According to r2SCAN+U, rhombohedral CoTiF₆ (space group R3̄, no. 148) (T = 300 K) has a median mean free path of heat-carrying phonons of 11 nm, a median velocity of the phonons responsible for heat conduction of 2.7 km s⁻¹ and a thermal-conductivity-weighted median phonon lifetime of 3.8 ps.

At the r2SCAN+U level, triclinic CrSiF₆ (space group P1̄, no. 2) (T = 300 K) shows a median mean free path of heat-carrying phonons of 11 nm, a median velocity of the phonons responsible for heat conduction of 2.9 km s⁻¹ and a thermal-conductivity-weighted median phonon lifetime of 3.5 ps.

At the r²SCAN level, BiAlTeO6 (space group P-31c) (at 600 K) shows a median mean free path of heat-carrying phonons of 8.4 nm, a median velocity of the phonons responsible for heat conduction of 2.4 km s⁻¹ and a thermal-conductivity-weighted median phonon lifetime of 4.2 ps.

According to r²SCAN, Ba3ZnO4 (space group R-3c) (at 300 K) has a median mean free path of heat-carrying phonons of 13 nm, a median velocity of the phonons responsible for heat conduction of 2.2 km s⁻¹ and a thermal-conductivity-weighted median phonon lifetime of 5.7 ps.

According to r2SCAN+U, trigonal Mn₂TiO₆ (space group P3̄1m, no. 162) (T = 300 K) has a median mean free path of heat-carrying phonons of 35 nm, a median velocity of the phonons responsible for heat conduction of 4.5 km s⁻¹ and a thermal-conductivity-weighted median phonon lifetime of 7.1 ps.

At the r²SCAN level, monoclinic Bi₃InMo₂O₁₂ (space group C2/c, no. 15) (T = 600 K) shows a median mean free path of heat-carrying phonons of 4.7 nm, a median velocity of the phonons responsible for heat conduction of 1.8 km s⁻¹ and a thermal-conductivity-weighted median phonon lifetime of 3.0 ps.

According to r²SCAN, orthorhombic BaGe₂O₅ (space group Cmce, no. 64) (T = 300 K) has a median mean free path of heat-carrying phonons of 37 nm, a median velocity of the phonons responsible for heat conduction of 2.8 km s⁻¹ and a thermal-conductivity-weighted median phonon lifetime of 11 ps.

At the r²SCAN level, monoclinic Zn(IO₃)₂ (space group P2₁, no. 4) (T = 600 K) shows a median mean free path of heat-carrying phonons of 7.2 nm, a median velocity of the phonons responsible for heat conduction of 2.0 km s⁻¹ and a thermal-conductivity-weighted median phonon lifetime of 3.2 ps.

According to r²SCAN, orthorhombic ScNbO₄ (space group Pnc2, no. 30) (T = 600 K) has a median mean free path of heat-carrying phonons of 13 nm, a median velocity of the phonons responsible for heat conduction of 3.5 km s⁻¹ and a thermal-conductivity-weighted median phonon lifetime of 3.0 ps.

According to r2SCAN+rVV10, monoclinic Ba₃B₂S₆ (space group C2/c, no. 15) (T = 600 K) has a median mean free path of heat-carrying phonons of 13 nm, a median velocity of the phonons responsible for heat conduction of 2.1 km s⁻¹ and a thermal-conductivity-weighted median phonon lifetime of 5.4 ps.

According to r2SCAN+rVV10, tetragonal Sr₂CuO₂I₂ (space group I4/mmm, no. 139) (T = 600 K) has a median mean free path of heat-carrying phonons of 10 nm, a median velocity of the phonons responsible for heat conduction of 2.1 km s⁻¹ and a thermal-conductivity-weighted median phonon lifetime of 4.4 ps.

At the r2SCAN+rVV10 level, hexagonal CmHBr₂ (space group P6₃/mmc, no. 194) (T = 600 K) shows a median mean free path of heat-carrying phonons of 18 nm, a median velocity of the phonons responsible for heat conduction of 2.0 km s⁻¹ and a thermal-conductivity-weighted median phonon lifetime of 8.2 ps.

According to r2SCAN+rVV10, monoclinic CdSnAsP (space group Cc, no. 9) (T = 300 K) has a median mean free path of heat-carrying phonons of 340 nm, a median velocity of the phonons responsible for heat conduction of 2.2 km s⁻¹ and a thermal-conductivity-weighted median phonon lifetime of 150 ps.

According to r2SCAN+U, TbMnO3 (space group Pnma) (at 300 K) has a median mean free path of heat-carrying phonons of 38 nm, a median velocity of the phonons responsible for heat conduction of 2.9 km s⁻¹ and a thermal-conductivity-weighted median phonon lifetime of 12 ps.

At the r²SCAN level, trigonal Tb₂O₂S (space group P3̄m1, no. 164) (T = 600 K) shows a median mean free path of heat-carrying phonons of 28 nm, a median velocity of the phonons responsible for heat conduction of 2.6 km s⁻¹ and a thermal-conductivity-weighted median phonon lifetime of 10 ps.

According to r²SCAN, monoclinic Bi₂MgPdO₆ (space group P2₁/c, no. 14) (T = 300 K) has a median mean free path of heat-carrying phonons of 44 nm, a median velocity of the phonons responsible for heat conduction of 2.3 km s⁻¹ and a thermal-conductivity-weighted median phonon lifetime of 17 ps.

At the r2SCAN+rVV10 level, orthorhombic BaInP (space group Pnma, no. 62) (T = 600 K) shows a median mean free path of heat-carrying phonons of 25 nm, a median velocity of the phonons responsible for heat conduction of 2.1 km s⁻¹ and a thermal-conductivity-weighted median phonon lifetime of 11 ps.

According to r2SCAN+rVV10, tetragonal Ba₄In₂Te₂S₅ (space group P4/mbm, no. 127) (T = 300 K) has a median mean free path of heat-carrying phonons of 30 nm, a median velocity of the phonons responsible for heat conduction of 1.9 km s⁻¹ and a thermal-conductivity-weighted median phonon lifetime of 14 ps.

According to r²SCAN, monoclinic NaSr₂IO₆ (space group P2₁/c, no. 14) (T = 600 K) has a median mean free path of heat-carrying phonons of 11 nm, a median velocity of the phonons responsible for heat conduction of 2.7 km s⁻¹ and a thermal-conductivity-weighted median phonon lifetime of 3.8 ps.

At the r2SCAN+U level, monoclinic Mg₂Mn(PO₄)₂ (space group P2₁/c, no. 14) (T = 600 K) shows a median mean free path of heat-carrying phonons of 12 nm, a median velocity of the phonons responsible for heat conduction of 3.3 km s⁻¹ and a thermal-conductivity-weighted median phonon lifetime of 3.2 ps.

At the r²SCAN level, KNbS2 (space group P63/mmc) (at 300 K) shows a median mean free path of heat-carrying phonons of 43 nm, a median velocity of the phonons responsible for heat conduction of 2.9 km s⁻¹ and a thermal-conductivity-weighted median phonon lifetime of 14 ps.

At the r²SCAN level, orthorhombic AgPd₂(PO₄)₂ (space group Fddd, no. 70) (T = 300 K) shows a median mean free path of heat-carrying phonons of 50 nm, a median velocity of the phonons responsible for heat conduction of 2.7 km s⁻¹ and a thermal-conductivity-weighted median phonon lifetime of 18 ps.

At the r²SCAN level, SbO2F (space group Cc) (at 300 K) shows a median mean free path of heat-carrying phonons of 40 nm, a median velocity of the phonons responsible for heat conduction of 4.0 km s⁻¹ and a thermal-conductivity-weighted median phonon lifetime of 9.5 ps.

At the r2SCAN+U level, monoclinic ZnMnP₂O₇ (space group P2₁/c, no. 14) (T = 600 K) shows a median mean free path of heat-carrying phonons of 10 nm, a median velocity of the phonons responsible for heat conduction of 3.3 km s⁻¹ and a thermal-conductivity-weighted median phonon lifetime of 2.8 ps.